DFT results

According to PET-MAD-S 1.6 (machine-learned potential), TiNb<sub>3</sub> [P4/nmm, No. 129] has a formation energy per atom of 0.03 eV atom⁻¹.
At the DFT-PBEsol level, KPbSb [P6<sub>3</sub>mc, No. 186] shows a formation energy per atom of -0.28 eV atom⁻¹.